Calculated properties

crystal, space group, theory, E_f [eV per atom]
KTl3Cl4, Im-3m, r2SCAN+rVV10, -1.47